Simulation summary

Within r2SCAN meta-GGA, Al4Mo3Nb (space group I4mm, No. 107) is found to have a density of 6.456 g/cm³, a mean distance to the nearest neighbour of 2.701 Å, a lattice constant a of 4.632 Å, a lattice constant c of 11.72 Å, a mean distance from Mo to its 14 nearest neighbours of 2.910 Å and a mean distance from Nb to its 14 nearest neighbours of 2.919 Å.
Within r2SCAN meta-GGA, melilite-type MgBa2Ge2O7 is found to have a density of 4.721 g/cm³, a mean distance to the nearest neighbour of 1.925 Å, a lattice constant a of 8.387 Å, a lattice constant c of 5.563 Å and a mean distance from Mg to its 4 nearest neighbours of 1.962 Å.